At the PBE level, the Co$_2$PdPt (110) surface (space group Pmmm) (4.4-Å-thick slab) shows a mean distance to the nearest neighbour of 2.522 Å, a distance between the film's outermost nuclei of 2.304 Å and a shortest distance between two atoms of 2.462 Å.
At the LDA (VWN) level, PbSnO2 (space group P4mm) shows a calculated smallest direct gap of 1.835 eV.